When Mg$_8$LaAg$_4$ [I4/mmm] is calculated with DFT (r2SCAN), the density of electronic states g(E) within roughly 0.4 eV on either side of the Fermi level is 0.500 states/eV per atom. We ran LAK on Mg substituting for Co in Heusler NbCo2Al [Fm-3m] (25% Mg) and found that its density of electronic states g(E) within roughly 0.4 eV on either side of the Fermi level is 0.311 states/eV per atom, its spin polarization near E$_F$ is 42.04 %, its total spin moment per cell is 3.029 μB and its max. atomic spin moment m$_s$ is 1.604 μB. When a (101)-oriented Ru$_4$FeIr$_4$ surface [I4/mmm] (3.4 Å film) is calculated with DFT (PBEsol), the density of electronic states g(E) within roughly 0.2 eV on either side of the Fermi level is 1.684 states/eV per atom, the spin polarization near E$_F$ is -13.19 % and the max. atomic spin moment m$_s$ is 2.712 μB. When Ga substituting for Cd in Rb2SrCdAs2 [P-4m2] (1 in 4) is calculated with PET-OMat-S (machine-learned potential), the substitution energy is 0.47 eV. We ran DFT (PBEsol) on a neutral Ca-on-Bi antisite defect (Ca$_\text{Bi}$) (next to 6 Bi, 4 Ca and 2 In) in Ca$_2$InBi$_5$ [I4/mmm] (32-atom cell, from the pure elements) and found that its formation energy is -0.66 eV. We ran DFT (r2SCAN) on a neutral vacancy on the S sublattice (V$_\text{S}$) (next to 3 Zr) in ZrMoS$_2$Te$_2$ [P3m1] (24-atom cell) and found that its density of electronic states g(E) within roughly 0.4 eV on either side of the Fermi level is 0.342 states/eV per atom. When a neutral vacancy on the Nb sublattice (V$_\text{Nb}$) in NbNiSi [Imma] (36-atom cell, from the pure elements) is calculated with PET-OMat-S (machine-learned potential), the formation energy is 2.79 eV. When substitutional Ni on the Si site (Ni$_\text{Si}$) in magnesium orthosilicate [P$\bar{3}$m1] (1 in 6) is calculated with r²SCAN+rVV10 (remark: doubtful: it includes the strain energy of another functional's geometry), the substitution energy is 8.59 eV. When orthorhombic perovskite lanthanum indate is calculated with r²SCAN-L (remark: doubtful: it includes the strain energy of another functional's geometry), the E$_f$ is -2.75 eV/atom. When the (110) surface of Rh4CoGa5 [P4/mmm] (8.4 Å film) is calculated with DFT (PBEsol), the specific surface energy is 1.53 J/m². We ran r²SCAN+SOC on a (110)-oriented AuAgIn surface [I4mm] (10.1 Å film) and found that its work function is 4.48 eV. When substitutional Ni on the Ru site (Ni$_\text{Ru}$) in Mg$_3$Ru$_2$Ga$_3$ [P$\bar{6}$2m] (1 in 6) is calculated with mBEEF, the density of electronic states g(E) within roughly 0.4 eV on either side of the Fermi level is 0.459 states/eV per atom. When a (101)-oriented Mg$_5$Pt$_3$ surface [I4/mcm] (7.0 Å film) is calculated with r²SCAN+SOC, the work function is 3.66 eV. We ran hybrid DFT (HSE06) on a (11$\bar{2}$0)-oriented Hf$_2$Ni$_3$CuAl$_2$ surface [P3m1] (10.2 Å film) and found that its work function is 4.41 eV. When P substituting for Te in Li8N2Te [I41md] (1 in 4) is calculated with r²SCAN+D3(BJ)-ATM, the total spin moment per cell is 0.987 μB and the max. atomic spin moment m$_s$ is 0.151 μB. When Zr$_4$O$_4$TeS$_3$ [I4mm] is calculated with rev-vdW-DF2, the E$_f$ is -2.56 eV/atom. We ran DFT (r2SCAN) on Hf$_5$TaFe$_4$ [P4/mmm] and found that its E$_f$ is -0.06 eV/atom. When ordered ZrSe$_{1.5}$Te$_{0.5}$ [Cc] is calculated with rVV10, the E$_f$ is -1.18 eV/atom. When a two-dimensional structure of Re2SSeTe2 [P-1, no. 2] (1 layer) is calculated with HSE06+D3(BJ) (remark: doubtful), the conduction-band effective mass is 3.18 m_0. We ran DFT (LDA) on ordered KI$_{0.75}$Cl$_{0.25}$ [Pm$\bar{3}$m] and found that its bulk elastic modulus is 17 GPa. We ran HSE06+D3(BJ) on a neutral S-on-Sn antisite defect (S$_\text{Sn}$) (site 1 of 4) in ordered SnS$_{1.75}$Te$_{0.25}$ [Pm] (24-atom cell, from the pure elements) (remark: doubtful: it includes the strain energy of another functional's geometry) and found that its formation energy is 2.71 eV. When substitutional Cr on the Zn site (Cr$_\text{Zn}$) in stannite-type CZTS (1 in 5) is calculated with DFT (LDA) (remark: doubtful: it includes the strain energy of another functional's geometry), the substitution energy is 1.57 eV. When a (100)-oriented HfTa$_2$N surface [P4/nmm] (9.8 Å film) is calculated with DFT (PBEsol), the specific surface energy is 2.71 J/m². When a (100)-oriented TaRh surface [Pmma] (13.6 Å film) is calculated with WC (remark: doubtful: it includes the strain energy of another functional's geometry), the specific surface energy is 2.49 J/m². We ran optB86b-vdW on CoPt$_3$Ni$_2$ [C2/m] (remark: doubtful: it includes the strain energy of another functional's geometry) and found that its E$_f$ is -0.06 eV/atom. When a (010)-oriented HfPd$_6$Zn$_5$ surface [Cmmm] (12.0 Å film) is calculated with hybrid DFT (HSE06), the work function is 4.27 eV. We ran hybrid DFT (HSE06) on a thin film exposing the (111) face of K$_2$VBr$_6$ (about 12 Å thick (on the ordered crystal's own axes), with Rb for the outermost K) and found that its ionization energy is 6.65 eV. We ran DFT (PBEsol) on IrPtPd$_2$Ge$_4$ [Pm] and found that its v$_L$ (polycrystal) is 4.653 km s⁻¹, its polycrystalline transverse sound velocity is 2.368 km s⁻¹ and its θ$_D$^el is 315.2 K. When the (11-20) surface of VMo2CrN4 [P-6m2] (5.5 Å film) is calculated with mBEEF (remark: doubtful: it includes the strain energy of another functional's geometry), the specific surface energy is 2.36 J/m². When a (001)-oriented Ca$_2$WO$_5$ surface [C2] (5.4 Å film) is calculated with DFT (PBEsol), the conduction band minimum below the vacuum level is 2.11 eV. We ran MACE-MPA-0 (machine-learned potential) on a (110)-oriented Pd$_2$ZnIn surface [Fm$\bar{3}$m] (11.1 Å film) and found that its specific surface energy is 0.86 J/m². When Pt substituting for Al in Ti3AlC2 [P63/mmc] (1 in 8) is calculated with PET-MAD-S 1.6 (machine-learned potential), the substitution energy is -0.60 eV.